DFT results

the hafnium vanadium telluride HfVTe4 (space group P2/m) was studied in HSEsol, where its calculated E_gap equals 0.00 eV.
the lead titanium tin oxide Pb3Ti2SnO9 (space group Pm) ((001)-plane biaxial strain: +1.5%) was studied in LDA+U, where its hole conductivity effective mass (directional harmonic mean) equals 0.610 m_e.
Within PBEsol, ScNbH2 (space group Pmmm) (+1.2% biaxial strain in the (100) plane) is found to have a calculated E_gap of 0.00 eV.
the yttrium molybdenum nitride YMo4N5 (space group P4/mmm) (uniaxial strain ε = -1.5% along [001]) was studied in PBEsol, where its mean atomic volume equals 17.5 Å³ per atom.
Y2Al3BN6 (space group Cm) was studied in optB86b-vdW, where its calculated E_gap equals 2.18 eV.
chalcopyrite AgInS2 (space group I-42d) (+2% biaxial strain in the (110) plane) was studied in PBEsol (remark: doubtful: the gap is so narrow that the bands may be inverted), where its average electron effective mass equals 0.05 m_e.
RuGe (space group Pm-3m) (+2.4% uniaxial strain along [001]) was studied in PBEsol (remark: without LO-TO splitting), where its highest-frequency Γ mode without LO–TO splitting equals 164 cm^-1.
Within MACE-MPA-0 (machine-learned potential), the sodium indium germanide Na5InGe2 (space group P2_1/m) is found to have a GH of 9.86 GPa, a Hill Young's modulus EH of 25.16 GPa, a polycrystalline Poisson's ratio ν (Hill average) of 0.276, a longitudinal acoustic velocity (polycrystalline average) of 3.407 km/s, a S-wave velocity of the polycrystalline material of 1.895 km/s and a Debye temperature (elastic) of 206.0 K.